| Compound | Space group | System | Theory | Remark | Result |
|---|---|---|---|---|---|
| single-layer α-In2Se3-structured In2S2Se with atomic planes S/In/S/In/Se from the bottom up | - | polar structure (tetrahedral metal below), homogeneous polarization reversal with the lattice held fixed | GGA-PBEsol | not checked against measurements | ΔEsw from the polar form 44.67 meV per 5-atom cell; backward polarization reversal barrier from the reversed form 44.61 meV per 5-atom cell |
| orthorhombic HfO2 | Pca21, orthorhombic | H in an interstitial position adjacent to Hf-site Zr, charge -1, C1 symmetry, local vibrational mode: the 2nd highest of 3 | r²SCAN | - | harmonic frequency shift on replacing the defect's hydrogen with deuterium -374.6 cm⁻¹; harmonic frequency ratio r = ω(H)/ω(D) for deuterium substitution of the defect's hydrogen 1.386 |